DFT results

Formula & Symmetry & Theory & Remark & Energy of mixing ΔE_mix (reference states: Sc4AsS2 and Sc4PS2, both in space group Cmcm) [meV atom⁻¹] \\
\hline
Sc8AsPS4 & Amm2 & PBEsol & doubtful: the cell and its end members may not have kept one structure & 0.203 \\